Q: What does DFT (r2SCAN) give for In$_3$Zn [Pnma]?
A: The distance to the convex hull is 55 meV/atom.

Q: What does r2SCAN+SOC give for Zr$_2$N$_2$Se [P6$_3$/mmc] (remark: The undoped crystal's own electrons and holes change the coefficient by 10 μV/K or more up to 10¹⁸ per cm³ at 600 K and up to 10¹⁹ at 900 K, and the second set's often at heavier doping and lower temperature too. Those values hang on the gap, and on giving electrons and holes the same relaxation time. r2SCAN usually makes a gap too narrow. HSE06 gives these bands a gap of 1.13 eV)?
A: The c-axis Seebeck coefficient α$_c$ (undoped, T = 600 K) is 148 μV/K and the c-axis Seebeck coefficient α$_c$ (undoped, T = 900 K) is 35 μV/K.

Q: What does DFT (r2SCAN) give for the Mössbauer signal from 193Ir nuclei in Ir$_4$Rh$_5$ [I4/mmm]?
A: The ΔE$_Q$(Ir) is -0.12 mm/s, the principal component of the electric field gradient at the iridium site is -0.73 ×10²¹ V/m² and the EFG asymmetry parameter η at the Ir site is 0.42.

Q: What does HSE06+SOC give for holes in SC16 gallium arsenide?
A: The max. power factor/τ (T = 300 K) is 4.0 ×10¹⁰ W/(m K² s), the max. power factor/τ (T = 600 K) is 14 ×10¹⁰ W/(m K² s) and the max. power factor/τ (T = 900 K) is 29 ×10¹⁰ W/(m K² s).

Task: estimate the r2SCAN with HSE06 band edges result for V on Ca's site in CaF2 [Fm-3m].
Answer: zero-phonon energy for hole capture at a centre of charge 0 5.64 eV, Franck–Condon shift for hole capture at charge 0 2.04 eV, mean energy of the phonons coupled to hole capture by a centre of charge 0 42 meV, Huang–Rhys factor S (lower bound, hole capture, q = 0) 48.2, crossing-point barrier for nonradiative multiphonon hole capture by the center in charge state 0 1.60 eV and emission peak energy for radiative hole capture in charge state 0 3.61 eV

Task: estimate the DFT (r2SCAN) result for ZnCrV$_2$ [P4/mmm] (remark: The state that began with all its spins parallel has lost its moments, and lies 8.9 meV per spin above this order in r2SCAN, which is far less than parallel spins do in the model. So its spins don't follow the model, and none of these values can be relied on).
Answer: mean spins by Hirshfeld partitioning (V) 0.67 μB

Q: What does r2SCAN with HSE06 band edges give for a gadolinium-on-yttrium substitution in zircon-type yttrium arsenate (in the growth limit that most favours this defect) (remark: further charges may be stable)?
A: The defect formation energy of the 0 charge state for E$_F$ at the valence band edge is 0.06 eV.

Task: estimate the HSE06+SOC result for the Al$_{0.75}$In$_{0.25}$N/AlN heterojunction, pseudomorphic on GaN(0001) (remark: this method failed a lab check: barrier for holes).
Answer: valence band step from AlN to Al0.75In0.25N 0.179 eV

Task: estimate the DFT (r2SCAN) result for Tb$_2$CuS$_2$O$_{12}$H$_4$ [P2$_1$/c] (at T = 300 K).
Answer: phonon thermal conductivity 2.5 W m-1 K-1, lattice contribution to thermal conductivity in the isotopically pure limit 2.5 W m-1 K-1 and C$_v$-weighted anharmonic phonon linewidth as % of frequency 2.1

Task: estimate the HSE06+SOC result for holes in zinc perrhenate [P-3m1].
Answer: max. power factor/τ (T = 300 K) 24 ×10¹⁰ W/(m K² s), max. power factor/τ (T = 600 K) 29 ×10¹⁰ W/(m K² s) and max. power factor/τ (T = 900 K) 29 ×10¹⁰ W/(m K² s)

Task: estimate the DFT (r2SCAN) result for Hg$_3$S$_2$F$_2$ [I2$_1$3].
Answer: rms vibrational amplitude of mercury along a single axis at T = 298 K 0.169 Å, rms vibrational amplitude of sulfur along a single axis at T = 298 K 0.132 Å and rms vibrational amplitude of fluorine along a single axis at T = 298 K 0.185 Å

Task: estimate the HSE06+SOC result for mobile electrons in ordered Mg$_{0.2}$Zn$_{0.8}$S [P3m1].
Answer: Seebeck coefficient α for a doping density of 1e+18/cm³ at 600 K -380 μV/K, Seebeck coefficient α for a doping density of 1e+19/cm³ at 600 K -191 μV/K and Seebeck coefficient α for a doping density of 1e+20/cm³ at 600 K -66 μV/K